Computed values

crystal	space group	theory	electronic DOS at the Fermi energy [per eV per atom]
Ca4Zn2In	R-3m	r²SCAN	0.70